Simulation summary

Within r2SCAN meta-GGA, ordered Mg0.5Zn0.5Zr3 (P4/mmm) is found to have a calculated Eg of 0.00 eV.
Within r2SCAN meta-GGA, LaY2Co (Cmcm) is found to have a cobalt 3d occupation number per atom of 7.9 and a cobalt 3d band centre (filled states only, Fermi level at zero) of -1.64 eV.